First-principles data

Task: estimate the r²SCAN result for ordered Hf$_{0.25}$Zr$_{0.75}$O$_{2}$ [C222].
Answer: electron band mass 0.67 m₀

Q: What does PBEsol give for Sc$_{3}$YIn$_{2}$Ga$_{3}$N$_{9}$ [P31m]?
A: The electron band mass is 0.56 m₀.

Task: estimate the PBE result for Ba$_{2}$ZrPbO$_{6}$ [Fm$\bar{3}$m] (+0.75% biaxial strain in the (111) plane).
Answer: electron band mass 0.36 m₀

Task: estimate the r²SCAN result for ferroelectric LiNbO3 [R3c] (-1% uniaxial strain along [1-100]) (remark: doubtful).
Answer: electron band mass 1.14 m₀

Q: What does PBE give for ordered Ge$_{0.25}$Si$_{0.75}$ [Cm] (+2% uniaxial strain along [001])?
A: The electron band mass is 0.24 m₀.

Q: What does PBEsol+D3 give for AlN (-0.8% uniaxial strain along [0001])?
A: The electron band mass is 0.37 m₀.

Q: What does rSCAN give for InGaN2 [P63mc] (at 2 GPa)?
A: The electron band mass is 0.10 m₀.

Q: What does PBE give for HfMoO$_{5}$ [Pm] (+3% biaxial strain in the (001) plane) (remark: doubtful: the k-points may have missed a band edge, or a crossing of bands)?
A: The electron band mass is 1.40 m₀.

Task: estimate the PBE+rVV10L result for LuNaSSe [I4$_{1}$md] (+1% uniaxial strain along [110]).
Answer: electron band mass 0.37 m₀

Task: estimate the SCAN result for Sc$_{3}$In$_{3}$GaN$_{7}$ [R3m].
Answer: electron band mass 0.37 m₀

Q: What does PBE give for CsPbBrCl$_{2}$ [P4/mmm] (+0.75% uniaxial strain along [001])?
A: The electron band mass is 0.23 m₀.

Task: estimate the vdW-DF result for AlNbO$_{4}$ [P$\bar{4}$m2] (at 10 GPa) (remark: doubtful).
Answer: electron band mass 0.75 m₀

Q: What does LDA give for Sb4GaVO10 [Cm] (-1.6% biaxial strain in the (001) plane) (remark: doubtful)?
A: The electron band mass is 3.19 m₀.

Task: estimate the PBE result for CaZn$_{3}$O$_{4}$ [P3m1].
Answer: electron band mass 0.28 m₀

Q: What does mBJ give for monoclinic MgWO$_{4}$ (-2% biaxial strain in the (010) plane)?
A: The electron band mass is 2.26 m₀.

Task: estimate the AM05 result for a sheet of InGaSeTe.
Answer: electron band mass 0.16 m₀